Ta4GeS7 [R3m], far pair; r²SCAN+SOC; density of states within about 0.4 eV of the Fermi energy: 0.472 states/eV per atom
GeSi4C [Imm2]; DFT (r2SCAN); unit cell dimension a: 3.631 angstrom; b lattice parameter: 10.89 angstrom; unit-cell parameter c: 5.138 angstrom